Calculations on SrCaPd2Ga [P2] (2 + 2 superlattice) with HSEsol yield a near-Fermi-level density of states (DOS, window half-width ≈ 0.4 eV) of 0.395 states/eV per atom.

With r²SCAN, we obtain for Ag3Au3Sn2 [Pmm2] (1 + 1 superlattice) a computed band gap E_g of 0.0 eV.

Calculations on MgPt2In [P4/mmm] with MACE-MPA-0 (machine-learned potential) yield a ΔE_f of -0.7 eV per atom.

With r²SCAN, we obtain for Nb2Te2S [C2/m] a computed band gap E_g of 0.0 eV.

Calculations on a two-dimensional structure of Co2AsTe2 (two layers, turned 180°, Te over Te) with r²SCAN+rVV10 yield a near-Fermi-level density of states (DOS, window half-width ≈ 0.2 eV) of 0.444 states/eV per atom and a bilayer binding energy of 0.251 J/m2.

With optB88-vdW, we obtain for K6OSeS [P3m1] (1 + 1 superlattice) an electron effective mass m* of 0.32 mₑ.

With HSE, we obtain for LiNbO3-type ZnGeO3 [R3c] a computed band gap E_g of 3.6 eV.

Calculations on Ta3Te [Pm-3n] with GGA-PBEsol yield a near-Fermi-level density of states (DOS, window half-width ≈ 0.4 eV) of 0.507 states/eV per atom.

With r²SCAN, we obtain for Nb5Ag [Cmmm] a near-Fermi-level density of states (DOS, window half-width ≈ 0.4 eV) of 0.934 states/eV per atom.

With WC, we obtain for PdPt2NiGe2 [P3m1] a near-Fermi-level density of states (DOS, window half-width ≈ 0.4 eV) of 0.356 states/eV per atom.

With r²SCAN, we obtain for Zr2PtCo3Si2Ge2 [Pm] (2 + 2 superlattice) an atomic volume of 14 Å³ per atom.

Calculations on CrFeCoRu [I-4m2] (1 + 1 superlattice) with OFR2 (remark: doubtful) yield a net magnetic moment μ of 0.1 μB per atom.

With GGA-PBEsol, we obtain for MnCoN2 [P-4m2] (1 + 1 superlattice) an atomic volume of 9 Å³ per atom.

Calculations on Hf4C [Pm-3m] with vdW-DF-cx (remark: doubtful: it includes the strain energy of another functional's geometry) yield a ΔE_f of -0.3 eV per atom.

Calculations on a sheet of Ca2In2S5 (two layers, parallel, S over In) with HSE06+D3 yield a computed minimum direct energy gap of 1.829 eV and a bilayer binding energy of 0.203 J/m2.

Calculations on SrYLuH8 [Pmmm] (1 + 1 superlattice) with PET-OMAD-S (machine-learned potential) yield a shear modulus (VRH average) of 29.88 GPa, an E_Hill of 72.87 GPa, a highest Γ-point phonon frequency of the simulation cell of 1308 cm^-1, a ν_VRH of 0.219, a longitudinal sound velocity v_l (polycrystalline) of 4.577 km/s and a transverse elastic wave velocity in the polycrystal of 2.744 km/s.